Q: What does DD-PBE0 on HSE06 geometries give for the Al–Ta complex (AlZr–TaZr) in monoclinic ZrO₂ (P2₁/c, no. 14) (charge +1, spin 1/2, about C1 symmetry, nucleus: Zr with 7 O at 2.04 to 2.36 Å, 2.36 Å from the atom with the most spin) (remark: a lower, rearranged state exists; the isotropic part lacks core polarization)?
A: The ⁹¹Zr dipolar hyperfine term T (A∥ = a_iso + 2T) is 0.57 MHz.

Task: estimate the HSE06 on r²SCAN geometries result for a Ga atom (bonded to 5 O; 3.51 Å from the defect) at an O vacancy holding one H (charge -1; as H on metal; the missing O was bonded to 3 Ga; nearest metals Ga at 1.6 Å, Ga at 1.7 Å, Ga at 2.1 Å, Ga at 3.2 Å and Ga at 3.6 Å) in amorphous Ga-Zn mixed oxide with a molar Ga-to-Zn ratio of 5:1 (remark: such values missed their lab check; a learned potential made the glass; metals trap two of the electrons).
Answer: ⁷¹Ga NMR quadrupolar coupling parameter C_Q 22.7 MHz

Q: What does ωB97X-D3(BJ) give for an intermediate in the gas-phase ligand-exchange reaction ReF₆ + TiCl₄ → ReClF₅ + TiCl₃F (spin doublet, holding both the reactant bond and the product bond)?
A: The entropy relative to the separated reactants at 298 K and 1 bar is -152.9 J/(mol K), the q_Hirshfeld (first reactant fragment) is -0.10 e and the net spin population on the first reactant fragment is 0.99.

Task: estimate the transition-state theory on RPBE//r²SCAN+rVV10 result for the reaction H2O(g) + H* → OH* + H2(g) (exchange with a surface group; the molecule's H atom bonds to the surface group's H atom, and the rest of the molecule stays on the surface) at a surface In atom on otherwise clean InN(10-10) (1.61 nm² cell) (remark: not checked against measurements).
Answer: log10 of the reaction rate per free site in s⁻¹ from the gas at 1 Torr and 400 °C -0.1, log10 of the reaction rate per free site in s⁻¹ from the gas at 1 Torr and 550 °C 0.6, log10 of the reaction rate per free site in s⁻¹ from the gas at 1 Torr and 700 °C 1.0, log10 k_ads→TS (k in s⁻¹) at 400 °C 7.5, log10 k_ads→TS (k in s⁻¹) at 550 °C 8.5 and log10 k_ads→TS (k in s⁻¹) at 700 °C 9.3